DFT results

When HgZnTe2 in I-42d, no. 122 (at p = 4.5 GPa) is calculated with DFT-LDA, the volume is 28.0 Å³/atom.